Simulation summary

With r2SCAN on HSE06 geometries, we obtain for the Fe interstitial in wurtzite gallium(III) nitride (charge +3, spin 5/2, about C3v symmetry, nucleus: Fe with 3 N at 1.94 Å and 6 Ga at 2.43 to 2.54 Å, part of the defect and with the most spin) a spin density integrated over the atom's Voronoi cell of 3.664 electrons.